| formula | system | functional | remark | result |
|---|---|---|---|---|
| hydroxylated monoclinic HfO2(-111), with 2.3 terminal OH and 2.3 bridging OH per nm² | MoCl5 adsorbed, 1.31 nm² cell | transition-state theory on optB88-vdW//r2SCAN+rVV10 | not checked against measurements; includes a rearrangement of the surface | activation energy for molecular desorption from the Arrhenius equation at 250 °C 2.86 eV; lg(k_des/s⁻¹), molecular desorption, T = 150 °C -16.7; lg(k_des/s⁻¹), molecular desorption, T = 250 °C -10.1; lg(k_des/s⁻¹), molecular desorption, T = 350 °C -5.7; lg(k_des/s⁻¹), molecular desorption, T = 450 °C -2.6 |
| TiN(111), with a full layer of NH in the places of the next N | reaction N-H* + HfCp(NMe2)3 → N-Hf(C5H5)(NMe2)2* + HNMe2 (HfCp(NMe2)3 = (cyclopentadienyl)tris(dimethylamido)hafnium), 0.93 nm² cell, gas at 10 Pa | transition-state theory on optB88-vdW//r2SCAN+rVV10 | r2SCAN+rVV10 missed its lab check on sticking probabilities; a higher saddle may lie on the way; crowded by its periodic images; the saddle covers only part of the step | Arrhenius activation energy referenced to the adsorbed state at 250 °C 1.77 eV; log10 of the rate constant from the adsorbed state in s⁻¹ at 250 °C -7.1; log10 of the backward rate constant (s⁻¹) at 250 °C 9.2; base-10 logarithm of the reactive sticking coefficient, 250 °C -16.7 |
| wurtzite CoO(0001) with 5.7 bridging OH per nm² (a model of native cobalt oxide) | reaction [C4H9S]* + Ru(tmm)(CO)3 → [C4H9S]Ru(tmm)(CO)2* + CO (Ru(tmm)(CO)3 = tricarbonyl(trimethylenemethane)ruthenium) at a full inhibitor layer of butanethiol (bound by BuSH + OH* → C4H9S* + H2O; 5.7 per nm²), A = 1.40 nm², P = 10 Pa | transition-state theory on optB88-vdW//r2SCAN+rVV10 | not checked against measurements; from a constrained structure, not a true saddle; this method nearly closes the oxide's gap; with estimated vibrations | Arrhenius activation energy referenced to the adsorbed state at 250 °C 6.58 eV; log10 of the rate constant from the adsorbed state in s⁻¹ at 250 °C -50.4; base-10 logarithm of the reactive sticking coefficient, 250 °C -64.2 |
| clean W(110) surface | reaction C3H7O* + H2O → iPrOH + OH* at a full inhibitor layer of isopropanol (bound by iPrOH → C3H7O* + ½ H2; 4.0 per nm²), simulation cell cross-section 1.48 nm² | r2SCAN+rVV10 | this method missed its lab check on layers' densities and losses; includes a rearrangement of the surface; the top comes before the co-reactant splits | activation energy from the adsorbed state 0.25 eV |
| bare Cu(111) | reaction Ru(tmm)(CO)3 → Ru(tmm)(CO)2* + CO* (Ru(tmm)(CO)3 = tricarbonyl(trimethylenemethane)ruthenium) at a full inhibitor layer of butyl(dimethylamino)dimethylsilane (bound by SiMe2(nBu)(NMe2) → SiC8H20N* + ½ H2; 1.3 per nm²), less one molecule per cell,, 1.48 nm² cell, gas at 10 Pa | transition-state theory on optB88-vdW//r2SCAN+rVV10 | not checked against measurements; with estimated vibrations | Arrhenius activation energy referenced to the adsorbed state at 250 °C 0.55 eV; log10 of the rate constant from the adsorbed state in s⁻¹ at 250 °C 7.8; log10 of the backward rate constant (s⁻¹) at 250 °C 1.9; log10 of the one-way (forward) rate per site in s⁻¹ at 250 °C, with no reverse reaction 0.2 |
| a-SiO2 with a surface OH coverage of 4.1 per nm² | reaction O-H* + Y(MeCp)3 → O-Y(MeCp)2* + MeCpH (Y(MeCp)3 = tris(methylcyclopentadienyl)yttrium) at a full inhibitor layer of (dimethylamino)trimethylsilane (bound by SiMe3(NMe2) + H* → SiC3H9* + C2H7N; 2.8 per nm²), less one molecule per cell,, A = 1.45 nm², P = 10 Pa | transition-state theory on HSE06-D3(BJ)//r2SCAN+rVV10 | not checked against measurements; one patch of a glass that a learned potential made; the slab has a lower form; with estimated vibrations | log10 of the site-normalized net reaction rate in s⁻¹ at 150 °C, with competing channels neglected -3.5; log10 of the site-normalized net reaction rate in s⁻¹ at 250 °C, with competing channels neglected -3.5; log10 of the site-normalized net reaction rate in s⁻¹ at 350 °C, with competing channels neglected -3.4 |
| a-Al2O3 with 7.2 F/nm² | reaction [C6H7N]* + HfCl4 → [C6H7N]·HfCl4 at a full inhibitor layer of aniline (bound by aniline → aniline*; 0.9 per nm²), simulation cell cross-section 1.11 nm² | HSE06-D3(BJ)//r2SCAN+rVV10 | not checked against measurements; one patch of a glass that a learned potential made; the slab has a lower form | net reaction energy with reactants and products at infinite separation 1.24 eV |
| clean Rh(111) surface | reaction MoOCl4 → MoOCl3* + Cl*, A = 0.99 nm², P = 10 Pa | transition-state theory on r2SCAN+rVV10 | this method missed its lab check on sticking probabilities; a lower, reacted state exists; an upper limit; no saddle was found; r2SCAN+rVV10's magnetism here may be an artefact | base-10 logarithm of the reactive sticking coefficient, 250 °C 0.0 |
| a-MoO3 with 4.1 OH/nm² (Mo native oxide model) | reaction [C2H5O]* + Ru(tmm)(CO)3 → [C2H5O]Ru(tmm)(CO)2* + CO (Ru(tmm)(CO)3 = tricarbonyl(trimethylenemethane)ruthenium) at a full inhibitor layer of ethanol (bound by EtOH + OH* → C2H5O* + H2O; 3.4 per nm²), less one molecule per cell,, simulation cell cross-section 1.46 nm² | r2SCAN+rVV10 | not checked against measurements; one patch of a glass that a learned potential made | final-state energy with products adsorbed, relative to reactants at infinite separation 0.92 eV; net reaction energy with reactants and products at infinite separation 1.18 eV |
| H-terminated Si(110) (one H per top-layer Si atom) | reaction Si-H* + MoOCl4 → Si-MoOCl3* + HCl, simulation cell cross-section 1.25 nm² | HSE06-D3(BJ)//r2SCAN+rVV10 | r2SCAN+rVV10 missed its lab check on barriers; a lower path may exist; a spin crossing wasn't calculated; its electronic state is in doubt | E_TS − E(separated reactants) 0.15 eV |
| wurtzite CoO(0001) with 5.7 bridging OH per nm² (a model of cobalt's native oxide) versus amorphous SiO2 with 4.1 OH per nm² | initial uptake of Hf(NO3)4 with no inhibitor, precursor at 10 Pa | transition-state theory on r2SCAN+rVV10 (no better than guessing on published processes) | this method missed its lab check on sticking probabilities; first steps on ideal surfaces, not a film's selectivity; one patch of a glass that a learned potential made; the slab has a lower form; this approach missed its lab check on selectivity; uptake on oxidised Co may be too high | log10 of the uptake rate ratio, surface-oxidized Co versus SiO2, 250 °C 2.6; log10 of the uptake rate ratio, surface-oxidized Co versus SiO2, 350 °C 3.2 |
| bare Co(0001) | reaction MoCl5 → MoCl4* + Cl* at a full inhibitor layer of butylphosphonic acid (bound by BuPO3H2 → PC4H10O3* + ½ H2; 5.4 per nm²), 1.47 nm² cell | optB88-vdW//r2SCAN+rVV10 | not checked against measurements; a surface atom is drawn up, over an unknown barrier; from a constrained structure, not a true saddle; the true top may be higher | E_TS − E(separated reactants) 3.33 eV |
| clean Ru(0001) surface | reaction [C4H9S]* + TaCl5 → Cl* + [C4H9S]TaCl4 at a full inhibitor layer of butanethiol (bound by BuSH → C4H9S* + ½ H2; 5.7 per nm²), simulation cell cross-section 1.57 nm² | optB88-vdW//r2SCAN+rVV10 | not checked against measurements | net reaction energy with reactants and products at infinite separation 1.80 eV |
| clean Mo(110) surface | reaction [C7H5O2]* + MoO2Cl2 → Cl* + [C7H5O2]MoO2Cl* at a full inhibitor layer of benzoic acid (bound by PhCOOH → C7H5O2* + ½ H2; 2.0 per nm²), A = 1.54 nm², P = 10 Pa | transition-state theory on optB88-vdW//r2SCAN+rVV10 | not checked against measurements; a lower path may exist; from a constrained structure, not a true saddle; the product can fall back, so it assumes a further step that takes 1 s; the top may be a constrained point on the way into the layer; with estimated vibrations | log10 of the site-normalized net reaction rate in s⁻¹ at 250 °C, with competing channels neglected -8.3; log10 of the site-normalized net reaction rate in s⁻¹ at 400 °C, with competing channels neglected -7.2; log10 of the site-normalized net reaction rate in s⁻¹ at 550 °C, with competing channels neglected -8.3 |
| O-Ru(C5H5)*-bearing amorphous TiO2 (4.1 OH per nm²) from O-H* + Ru(C5H5)2 → O-Ru(C5H5)* + C5H6 | reaction Ru(C5H5)* + H2 → RuH(C5H5)* + H* (with that H on an atom that held the fragment), simulation cell cross-section 1.46 nm² | optB88-vdW//r2SCAN+rVV10 | not checked against measurements; a lower path may exist; one patch of a glass that a learned potential made | E_TS − E(separated reactants) 0.76 eV |
| (0001) face of 4H-SiC with a single OH on every outermost silicon | reaction Mo(PhEt)2 → Mo(PhEt)* + PhEt (Mo(PhEt)2 = bis(ethylbenzene)molybdenum), simulation cell cross-section 0.98 nm² | HSE06-D3(BJ)//r2SCAN+rVV10 with a ωB97M-V cluster correction | r2SCAN+rVV10 missed its lab check on barriers; a lower path may exist; crowded by its periodic images; on the hexagonally stacked one of this polytype's two terraces; the path was followed in a higher electronic state; the saddle covers only part of the step; the saddle may be that of another motion | E_TS − E(separated reactants) 1.26 eV |
| a-InGaZnO4 with a surface OH coverage of 6.9 per nm² | reaction O-H* + MoF6 → O-MoF5* + HF (with that O pulled off the surface in the product's settled form), A = 1.16 nm², P = 10 Pa | transition-state theory on HSE06-D3(BJ)//r2SCAN+rVV10 | r2SCAN+rVV10 missed its lab check on sticking probabilities; a lower, reacted state exists; includes a rearrangement of the surface; one patch of a glass that a learned potential made; other bonds change too; the slab has a lower form; with estimated vibrations | log10 of the site-normalized net reaction rate in s⁻¹ at 150 °C, with competing channels neglected 2.7; log10 of the site-normalized net reaction rate in s⁻¹ at 250 °C, with competing channels neglected 4.1; log10 of the site-normalized net reaction rate in s⁻¹ at 350 °C, with competing channels neglected 4.2; log10 of the site-normalized net reaction rate in s⁻¹ at 450 °C, with competing channels neglected 4.1 |
| disordered RuO2 layer on Ru(0001), with 3.8 OH per nm² (a model of ruthenium's native oxide) versus amorphous Si3N4 with 4.3 NH2 and 4.3 NH per nm² | initial uptake of tris(acetylacetonato)ruthenium with no inhibitor, p_precursor = 10 Pa | transition-state theory on r2SCAN+rVV10 (no better than guessing on published processes) | this method missed its lab check on sticking probabilities; first steps on ideal surfaces, not a film's selectivity; one patch of a glass that a learned potential made; the slab has a lower form; this approach missed its lab check on selectivity; uptake on oxidised Ru may be too low | log10 of the uptake rate ratio, surface-oxidized Ru versus Si3N4, 250 °C 9.3; log10 of the uptake rate ratio, surface-oxidized Ru versus Si3N4, 350 °C 7.7 |
| CoSi2(111) terminating in a Si-Co-Si sandwich layer, without adsorbates | reaction [C6H6N]* + MoCl5 → Cl* + [C6H6N]MoCl4 at a full inhibitor layer of aniline (bound by aniline → C6H6N* + H*; 3.6 per nm²), simulation cell cross-section 1.10 nm² | rev-vdW-DF2//r2SCAN+rVV10 | not checked against measurements; an unconfirmed saddle; the adsorbed precursor is ionized, so this holds only at about one per cell | activation energy from the adsorbed state 1.80 eV |
| bare C54-TiSi2(001) slab | MoCl5 adsorbed on a full inhibitor layer of bis(dimethylamino)dimethylsilane (bound by SiMe2(NMe2)2 → SiC4H12N* + C2H6N*; 1.3 per nm²), less one molecule per cell,, simulation cell cross-section 1.57 nm² | optB88-vdW//r2SCAN+rVV10 | not checked against measurements; its electronic state is in doubt; the slab has a lower form | molecular ΔE_ads (negative for binding) -7.40 eV |
| clean Mo(110) compared with amorphous SiO2 with an OH density of 4.1 nm⁻² | initial uptake of bis(acetylacetonato)dicarbonylruthenium with no inhibitor, p_precursor = 10 Pa | transition-state theory on r2SCAN+rVV10 (no better than guessing on published processes) | this method missed its lab check on sticking probabilities; first steps on ideal surfaces, not a film's selectivity; one patch of a glass that a learned potential made; the slab has a lower form; this approach missed its lab check on selectivity; uptake on Mo(110) may be too high; uptake on SiO2 is rough | log10 of the uptake rate ratio of Mo(110) to SiO2 at 250 °C 11.9; log10 of the uptake rate ratio of Mo(110) to SiO2 at 350 °C 10.4 |
| model Ru native oxide: disordered RuO2 overlayer on Ru(0001), 3.8 OH per nm² | H2O adsorbed on a full inhibitor layer of butanethiol (bound by BuSH + OH* → C4H9S* + H2O; 3.8 per nm²), simulation cell cross-section 1.57 nm² | RPBE//r2SCAN+rVV10 | r2SCAN+rVV10 missed its lab check on layers' densities and losses; its electronic state is in doubt; one patch of a glass that a learned potential made | molecular ΔE_ads (negative for binding) 0.09 eV |
| bare cubic TaN(100), distorted | reaction Ru(EtCp)2 → C14H17Ru* + H* (by C-H scission, with the H going to the surface's N; Ru(EtCp)2 = bis(ethylcyclopentadienyl)ruthenium), 1.54 nm² cell, gas at 10 Pa | transition-state theory on r2SCAN+rVV10 | this method missed its lab check on sticking probabilities; a structure isn't fully relaxed; the ideal slab's distortion is peculiar to this cell; the product can fall back, so it assumes a further step that takes 1 s; with estimated vibrations | log10 of the site-normalized net reaction rate in s⁻¹ at 150 °C, with competing channels neglected -10.9; log10 of the site-normalized net reaction rate in s⁻¹ at 250 °C, with competing channels neglected -11.2; log10 of the site-normalized net reaction rate in s⁻¹ at 350 °C, with competing channels neglected -11.5; log10 of the site-normalized net reaction rate in s⁻¹ at 450 °C, with competing channels neglected -11.8 |
| amorphous Si3N4 with 4.3 × 10¹⁴ F/cm² and 4.3 × 10¹⁴ NH/cm² | reaction N-H* + Ru(dmbd)(CO)3 → N-Ru(CO)3(dmbd·H)* (Ru(dmbd)(CO)3 = tricarbonyl(2,3-dimethylbutadiene)ruthenium), simulation cell cross-section 1.16 nm² | optB88-vdW//r2SCAN+rVV10 | r2SCAN+rVV10 missed its lab check on barriers; its edge-sharing tetrahedra may be unusually reactive; one patch of a glass that a learned potential made; the slab has a lower form | activation energy from the adsorbed state 1.92 eV; E_TS − E(separated reactants) 0.96 eV |